According to hybrid DFT (HSE06), a (001)-oriented slab of AuPtCa$_{4}$ (about 11 Å thick, orientation given in the ordered crystal's axes, with cadmium in place of the outermost calcium) has a density of electronic states g(E) within roughly 0.2 eV on either side of the Fermi level of 0.508 states/eV per atom.